With DFT (r2SCAN), we obtain for substitutional Ti on the Al site at the Σ3 (112)[1-10] symmetric tilt grain boundary of CsCl-type RuAl (lowest-energy site, one solute atom per 0.87 nm²) (remark: the host has moments that may be an artifact) a nearest Ru neighbour distance from the Ti solute of 2.56 Å, a nearest Al neighbour distance from the Ti solute of 3.01 Å, a Bader charge on the Ti solute atom of 1.47 e, a Hirshfeld magnetic moment of the Ti solute of 0.00 Bohr magnetons and a Voronoi atomic volume of segregated Ti of 14.0 Å3.

With ωB97M-V//ωB97X-D3(BJ), we obtain for gaseous InH3(OMe2) (name: (dimethyl ether)trihydridoindium) a H(1s) character of the hole left by vertical ionisation of 67 %, an In(5p) character of the hole left by vertical ionisation of 27 % and an rms radius of the hole orbital for vertical ionization of 1.8 Å.